[PBE0-D3(BJ)] gas-phase reaction MoI2 → MoI + I: r(Mo-I), leaving ligand, reactant geometry = 2.604 Å, cumulative Wiberg-Mayer bond order of the leaving ligand to the remaining fragment = 1.01, relaxed stretching force constant of the bond being broken = 169 N/m, QTAIM charge of the leaving ligand in the reactant = -0.45 e, D_e to unrelaxed fragments = 278 kJ/mol
[PBE0-D3(BJ)] gas-phase reaction MoCl5I → MoCl5 + I: r(Mo-I), leaving ligand, reactant geometry = 2.654 Å, cumulative Wiberg-Mayer bond order of the leaving ligand to the remaining fragment = 1.07, relaxed stretching force constant of the bond being broken = 130 N/m, QTAIM charge of the leaving ligand in the reactant = -0.18 e, D_e to unrelaxed fragments = 134 kJ/mol